DFT results

compound & space group & case & theory & remark & result \\
\hline
GaAl5AgSr & P4mm, No. 99 & - & rMS-RPBEl & - & volume 20.7 A^3/atom \\
Co3FeSc2 & - & film, in (10-10) orientation,, around 8 Å in thickness, indices relative to the ordered structure's axes, outermost Sc exchanged for Nb & DFT (PBEsol) & - & magnetic moment per atom 0.41 μ_B/atom \\
Zn3Cd2S2Se3 & Imm2, No. 44 & (100) surface plane, film thickness 6.0 Å & DFT (PBEsol) & - & calculated bandgap 1.62 eV \\
periclase (magnesium oxide) & - & substitutional gallium impurity at the magnesium site, 6.25% Ga substitution & DD-r2SCANH & doubtful & cell spin magnetic moment 1 μB; largest atomic spin magnetic moment 0.441 μB \\
face-centered cubic gold & - & molybdenum at a substitutional site, substituted fraction x = 1/27 & DFT (PBEsol) & - & substitution energy E_sub 1.59 eV \\
Cu2Ti & Cmcm, No. 63 & (100) surface plane, film thickness 3.9 Å & DFT (PBEsol) & - & work function Φ 4.80 eV \\
Ga2BAs2Sb & Imm2, No. 44 & (100) surface plane, film thickness 3.9 Å & HSEsol+SOC & - & valence band maximum below the vacuum level 5.62 eV \\
CaCo2As2 & I4/mmm & (101) surface, 3.7 Å film & DFT (PBEsol) & - & mean NN distance 2.338 angstrom; slab thickness between the outermost nuclei 3.178 angstrom; smallest interatomic separation 2.185 angstrom \\
PbBa2F6 & Immm, No. 71 & (001) surface plane, film thickness 6.4 Å & DFT (PBEsol) & - & valence band maximum below the vacuum level 5.23 eV \\
Ti4GeN3 & P63/mmc, No. 194 & substitutional tin impurity at the germanium site, 16.7% Sn substitution & DFT (r2SCAN) & - & length of lattice vector a 3.012 angstrom; c-axis length 22.86 angstrom; average of the 12 shortest interatomic distances from the doping site 2.913 angstrom; ΔV_atom/V_atom 1.146 % \\
Sr2LaMn2O7 & I4/mmm & neutral O vacancy (site 2 of 3), 48-atom cell & DFT (PBEsol) & - & density of states N(E) averaged over approximately EF ± 0.4 eV 0.189 states/eV per atom; spin polarisation near the Fermi level -2.06 %; cell spin magnetic moment 26.95 μB; largest atomic spin magnetic moment 3.051 μB \\
Ta2LaKO6 & Fm-3m, No. 225 & substitutional calcium impurity at the potassium site, substituted fraction x = 1/4 & mBEEF & - & density of states N(E) averaged over approximately EF ± 0.4 eV 0.300 states/eV per atom \\